Calculated properties

compound	space group	functional	self-trapping energy EST for electrons [eV]	electron polaron level depth (E_CBM − ε_pol) [eV]
Sc3AlO6	R-3	r²SCAN	0.25	0.83